First-principles data

At the harmonic transition-state theory on r²SCAN+rVV10//rev-vdW-DF2 level, Al(CH3)2* + MoF6* → Al(CH3)2F* + MoF5* on Mo(111) (remark: the same calculation in rev-vdW-DF2 missed its lab check on barriers) shows a log10 of the backward rate constant in s⁻¹ (300 °C, per site at unit coverages) of -11.4.
At the r²SCAN+rVV10 level, a surface W atom (bonded to 10 W, and to Cl and Hf of the adsorbate; 0.1 Å above the adsorbate-free surface's top heavy atom; one of 3 alike) beside the adsorbed product of the step HfCl4 → HfCl3* + Cl* on clean W(110) (θ = 0.88 nm⁻²) (remark: the product may have lower forms) shows a shortest bond length W-W of 2.71 Å, a longest bond length W-W of 3.25 Å, a bond length W-Cl (to the adsorbate) of 2.59 Å and a bond length W-Hf (to the adsorbate) of 3.08 Å.